First-principles data

With HSE06-D3(BJ)//r2SCAN+rVV10 with a CCSD(T) cluster correction, we obtain for the etch step (*O)SiF3 + HCl(g) + NH3(g) → *OH + NH3(g) + SiClF3(g) (HCl breaking the last Si-O back bond, with NH3 as the proton's relay; once the site has reacted with 2 HF) on α-cristobalite SiO<sub>2</sub>(101) surface with 4.9 single silanols/nm² (1.63 nm² cell) (remark: r2SCAN+rVV10 missed its lab check on barriers; a higher saddle may lie on the way; a proton is already shared or passed in the adsorbed state; the saddle covers only a later part of the step) an activation energy from the adsorbed state of 1.66 eV.